Within r²SCAN, WMo6 in I4/mmm is found to have an absorption of a small sphere in water (400 to 700 nm) of 8.9 μm²/μm³ and an absorption of a small sphere in water (700 to 1350 nm) of 4.7 μm²/μm³.

γ′-GaSe was studied in r²SCAN+rVV10, where its electron mass (in the ab plane) equals 0.15 m_e and its electron mass (along c) equals 0.17 m_e. Experiment gives GaSe (phase not stated) an electron mass of 0.5 m_e (in the basal plane, indirect-gap conduction band minimum) and an electron mass of 1.6 m_e (along c).

Within r²SCAN + spin-orbit coupling, WS2 in P-6m2 is found to have a valence spin splitting of 0.00 meV and a conduction spin splitting of 42 meV.

Ca₂Pd₃ZnAs₄ in P4̄m2 was studied in r²SCAN, where its volume equals 19 Å³ per atom.